Calculated properties

At the DFT-r2SCAN level, ZnO (P63mc) with Hf on 6.25% of the Zn sites (2.6×10²¹ cm⁻³) (periodic array of neutral dopants, at the undoped r2SCAN lattice, site symmetry 3m, no spin-orbit coupling) (remark: the same calculation in HSE06 missed its lab check; another form is close in energy, and other methods may prefer it; the Fermi level is uncertain) shows an EF − EV of 3.294 eV and a blue shift of the absorption edge of 2.407 eV.

At the LAK on r²SCAN geometries level, Sn-substituted BP (F-43m, B-site dopant fraction 3.12%, dopant concentration 1.3×10²¹ cm⁻³) (neutral dopants in a periodic supercell, undoped r2SCAN lattice parameters, without SOC) (remark: the same calculation in HSE06 missed its lab check) shows an EF − EV of 1.870 eV, a conduction-electron optical mass m_opt of 0.417 m₀ and a bare free-carrier plasmon energy of 2.10 eV.

At the TASK on r²SCAN geometries level, BAs (F-43m) with Ge on 6.25% of the B sites (2.3×10²¹ cm⁻³) (periodic array of neutral dopants, at the undoped r2SCAN lattice, no spin-orbit coupling) (remark: the same calculation in HSE06 missed its lab check; the Fermi level is uncertain) shows an EF − EV of 1.866 eV.